Calculated properties

| compound | symmetry | case | theory | strain energy per atom [meV per atom] | half-trace of the in-plane stress tensor (compression negative) [GPa] |
|---|---|---|---|---|---|
| MoWN2 | #156 | (0001)-plane biaxial strain: +1.5% | PET-MAD-S 1.6 (machine-learned potential) | 7.691 | 7.873 |